Simulation summary

With DFT (r2SCAN), we obtain for a fluorine atom occupying an oxygen lattice site neighboring a magnesium atom occupying a zirconium lattice site in monoclinic zirconium(IV) oxide (P21/c) (q = -1, 3-fold coordinated O site, host O–Zr bond lengths 2.05–2.16 Å) (remark: such values missed their lab check, which had only other elements) an initial-state Zr 3d core-level shift ΔE_B with respect to the perfect crystal for the atom at 2.9 Å from the defect centre of -0.06 eV, an initial-state Zr 3d core-level shift ΔE_B with respect to the perfect crystal for the atom at 3.1 Å from the defect centre of 0.11 eV, an initial-state Zr 3d core-level shift ΔE_B with respect to the perfect crystal for the atom at 3.4 Å from the defect centre of -0.35 eV and an initial-state Zr 3d core-level shift ΔE_B with respect to the perfect crystal for the atom at 4.0 Å from the defect centre of -0.38 eV. With DFT (r2SCAN), we obtain for a strontium atom occupying a hafnium lattice site neighboring a hydrogen interstitial in ordered Hf0.5Zr0.5O2 (Pc) (-1 charge state, polar o-phase, Hf and Zr ordered on alternate (001) planes) (remark: such values missed their lab check, which had only other elements) an initial-state Zr 3d core-level shift ΔE_B with respect to the perfect crystal for the atom at 2.7 Å from the defect centre of -0.16 eV, an initial-state Hf 4f core-level shift ΔE_B with respect to the perfect crystal for the atom at 3.0 Å from the defect centre of -0.04 eV, an initial-state Zr 3d core-level shift ΔE_B with respect to the perfect crystal for the atom at 3.8 Å from the defect centre of -0.38 eV and an initial-state Hf 4f core-level shift ΔE_B with respect to the perfect crystal for the atom at 4.1 Å from the defect centre of -0.14 eV.